First-principles data

## α-VIr (space group Cmmm), (100) surface, ending in half a plane of Ir over V
r2SCAN meta-GGA results
surface relaxation Δz of the outer Ir atoms (relative to the slab center, outward positive): -0.19 Å

## silver tetraiodozincate (Ag2ZnI4) (space group No. 31), (110) facet, terminated by I over AgI
r²SCAN+rVV10 results
surface relaxation Δz of the outer I atoms (relative to the slab center, outward positive): 0.11 Å

## FeCuSb (space group P4/nmm), (101) surface, ending in Cu over Fe
r2SCAN meta-GGA results
surface relaxation Δz of the outer Cu atoms (relative to the slab center, outward positive): -0.40 Å

## Cr2P5O16 (space group P2/c), (001) surface, ending in O over O and P
r2SCAN meta-GGA results
surface relaxation Δz of the outer O atoms (relative to the slab center, outward positive): 0.12 Å

## Ba2CuO3 (space group No. 71), (101) facet, terminated by Ba over O
r2SCAN meta-GGA results
remark: The ionisation energy lies outside the usual range, so it may be wrong
surface relaxation Δz of the outer Ba atoms (relative to the slab center, outward positive): -0.17 Å

## Ca3Zr2O7 (space group No. 63), (311) facet, terminated by a half-occupied layer of O over 2 Ca, a half-occupied layer of O and O
r2SCAN meta-GGA results
surface relaxation Δz of the outer O atoms (relative to the slab center, outward positive): -0.12 Å

## CaNi4Sn2 (space group I4/mcm), (310) surface, ending in 2 Ni over Sn
r2SCAN meta-GGA results
surface relaxation Δz of the outer Ni atoms (relative to the slab center, outward positive): -0.18 Å

## La9Al3O2 (space group P-3m1), (10-10) surface, ending in half a plane of LaAl over 2 La
r2SCAN meta-GGA results
surface relaxation Δz of the outer Al atoms (relative to the slab center, outward positive): -0.47 Å
surface relaxation Δz of the outer La atoms (relative to the slab center, outward positive): -0.17 Å

## hcp Tc (space group P63/mmc), (10-11) surface, ending in Tc over Tc
r2SCAN meta-GGA results
surface relaxation Δz of the outer Tc atoms (relative to the slab center, outward positive): -0.09 Å

## chalcopyrite ZnSiSb2, (001) facet, terminated by a half-occupied layer of Sb over ZnSi
r²SCAN+rVV10 results
surface relaxation Δz of the outer Sb atoms (relative to the slab center, outward positive): 0.16 Å

## samarium ditelluride (SmTe2) (space group No. 129), (100) facet, terminated by a half-occupied layer of SmTe2 over SmTe2
r²SCAN+rVV10 results
surface relaxation Δz of the outer Sm atoms (relative to the slab center, outward positive): -0.52 Å

## Ba2CoSi2O7 (space group C2/c), (010) surface, ending in 2 Ba over 2 O
r²SCAN+U results
surface relaxation Δz of the outer Ba atoms (relative to the slab center, outward positive): -0.36 Å

## Rh2CuGe (space group No. 225), (100) facet, terminated by a half-occupied layer of Rh over CuGe
r2SCAN meta-GGA results
surface relaxation Δz of the outer Rh atoms (relative to the slab center, outward positive): -0.28 Å

## orthorhombic perovskite sodium uranate(V), (100) facet, terminated by 2 O over NaO
r²SCAN+U results
surface relaxation Δz of the outer O atoms (relative to the slab center, outward positive): -0.26 Å

## titanium monosulfide (TiS) (space group No. 194), (10-11) facet, terminated by a half-occupied layer of Ti over S
r2SCAN meta-GGA results
surface relaxation Δz of the outer Ti atoms (relative to the slab center, outward positive): -0.43 Å

## SrAu2InAl (space group P4/nmm), (112) surface, ending in Al over Au
r2SCAN meta-GGA results
surface relaxation Δz of the outer Al atoms (relative to the slab center, outward positive): -0.19 Å

## anorpiment (arsenic trisulfide), (001) facet, terminated by S over As, S, As, S and S
r²SCAN+rVV10 results
surface relaxation Δz of the outer S atoms (relative to the slab center, outward positive): 0.01 Å

## CaNi5 (space group No. 191), (10-11) facet, terminated by a half-occupied layer of Ni over Ni and CaNi2
r2SCAN meta-GGA results
surface relaxation Δz of the outer Ni atoms (relative to the slab center, outward positive): -0.11 Å

## FeSbTe (space group P21/c), (100) surface, ending in Te over Fe
r2SCAN meta-GGA results
surface relaxation Δz of the outer Te atoms (relative to the slab center, outward positive): 0.12 Å

## ZnInGaSe4 (space group I-4), (110) surface, ending in half a plane of InSe2 over Se
r²SCAN+rVV10 results
surface relaxation Δz of the outer Se atoms (relative to the slab center, outward positive): -0.02 Å
surface relaxation Δz of the outer In atoms (relative to the slab center, outward positive): 0.88 Å

## Ca3Ga2N4 (space group C2/c), (110) surface, ending in Ca over N
r2SCAN meta-GGA results
surface relaxation Δz of the outer Ca atoms (relative to the slab center, outward positive): -0.03 Å

## ZrCrSi (space group No. 62), (101) facet, terminated by ZrSi over Zr
r2SCAN meta-GGA results
surface relaxation Δz of the outer Si atoms (relative to the slab center, outward positive): -0.06 Å
surface relaxation Δz of the outer Zr atoms (relative to the slab center, outward positive): -0.15 Å

## GaTa4Se8 (space group No. 216), (110) facet, terminated by 2 Se over Ta
r2SCAN meta-GGA results
surface relaxation Δz of the outer Se atoms (relative to the slab center, outward positive): 0.04 Å

## YNiGaGe2 (space group No. 65), (131) facet, terminated by NiGaGe2 over 2 Y
r2SCAN meta-GGA results
surface relaxation Δz of the outer Ni atoms (relative to the slab center, outward positive): -0.35 Å
surface relaxation Δz of the outer Ga atoms (relative to the slab center, outward positive): -0.26 Å

## C6H5Br3Se (space group C2/c), (110) surface, ending in H over H2Br2
r²SCAN+rVV10 results
surface relaxation Δz of the outer H atoms (relative to the slab center, outward positive): -0.16 Å

## LiCaSb (space group No. 62), (210) facet, terminated by Sb over Ca
r2SCAN meta-GGA results
surface relaxation Δz of the outer Sb atoms (relative to the slab center, outward positive): -0.03 Å

## Hf3ZnN (space group No. 63), (010) facet, terminated by Zn over 2 Hf
r2SCAN meta-GGA results
surface relaxation Δz of the outer Zn atoms (relative to the slab center, outward positive): 0.26 Å

## YbMg2Bi2 (space group P-3m1), (0001) surface, ending in Mg over Bi
r²SCAN+rVV10 results
surface relaxation Δz of the outer Mg atoms (relative to the slab center, outward positive): -0.23 Å

## CaGeO3 wollastonite (space group P-1), (010) surface, ending in Ge over CaO
r2SCAN meta-GGA results
surface relaxation Δz of the outer Ge atoms (relative to the slab center, outward positive): -0.43 Å

## LuCuO2 (space group No. 166), (11-20) facet, terminated by LuCuO2 over LuCuO2
r2SCAN meta-GGA results
surface relaxation Δz of the outer Lu atoms (relative to the slab center, outward positive): -0.19 Å
surface relaxation Δz of the outer O atoms (relative to the slab center, outward positive): -0.10 Å
surface relaxation Δz of the outer Cu atoms (relative to the slab center, outward positive): -0.16 Å

## ThBi2 (space group P4/nmm), (100) surface, ending in ThBi2 over ThBi2
r²SCAN+rVV10 results
surface relaxation Δz of the outer Th atoms (relative to the slab center, outward positive): -0.36 Å
surface relaxation Δz of the outer Bi atoms (relative to the slab center, outward positive): 0.14 Å

## Bi5Nb2O12 (space group No. 12), (10-1) facet, terminated by O over O and Bi
r2SCAN meta-GGA results
surface relaxation Δz of the outer O atoms (relative to the slab center, outward positive): -0.05 Å